Computed values

HSE06 hybrid DFT gives O incorporated on As or P sites at the In$_{0.5}$Ga$_{0.5}$As/InP(001) heterojunction interface (areal density 1.43 × 10¹⁴ cm⁻²) an energy relative to the main interface site (in place of P, in the interior of InP) of 0.03 eV, an energy relative to the main interface site (in place of P, in the fourth atomic layer of InP) of 0.02 eV, an energy relative to the main interface site (in place of P, in the second atomic layer of InP) of 0.00 eV and an energy relative to the main interface site (in place of As, in the interior of In0.5Ga0.5As) of 0.19 eV.